First-principles data

beta-Si<sub>3</sub>N<sub>4</sub>, Si-on-N antisite, charge +2, spin 1/2, on the N site with 3 Si at a mean 1.73 Å, about C1 symmetry, nucleus: N with 3 Si at 1.70 to 1.76 Å, 2.76 Å from the atom with the most spin / HSE06 / principal ¹⁴N hyperfine value (smallest in size): 10.5 MHz / principal ¹⁴N hyperfine value (middle in size): 10.7 MHz / principal ¹⁴N hyperfine value (largest in size): 29.2 MHz / core-polarization part of the isotropic ¹⁴N hyperfine coupling: -5.92 MHz
GaN, defect pair of F at an interstitial site and F at an interstitial site, charge -1, spin 1/2, about Cs symmetry, nucleus: N with 4 Ga at 1.92 to 1.97 Å, 2.76 Å from the atom with the most spin / HSE06 / principal ¹⁴N hyperfine value (smallest in size): 0.79 MHz / principal ¹⁴N hyperfine value (middle in size): 0.96 MHz / principal ¹⁴N hyperfine value (largest in size): 4.46 MHz / core-polarization part of the isotropic ¹⁴N hyperfine coupling: -0.88 MHz